Computed values

[r2SCAN+rVV10//rev-vdW-DF2] the reaction SiH2I2* → SiHI2* + H* on Co/Si-terminated CoSi(100) precovered with 3.4 CO per nm², 1.17 nm² cell (remark: not checked against measurements; an adsorbed state may be short-lived; the slab's lower magnetic state isn't used): ΔE_r (each adsorbed species calculated separately) = -0.02 eV
[LDA on r2SCAN+rVV10 geometries] shorted PbZr0.5Ti0.5O3-based FeCAP (P4mm phase, (001) orientation) with Au(001) electrodes, 17 cation planes thick, ending in PbO, ordered alloy, fcc Au strained to fit the film, abrupt single-domain model (remark: not checked against measurements): through-thickness electric field in the film (positive along P, negative against it) = -3.3 MV/cm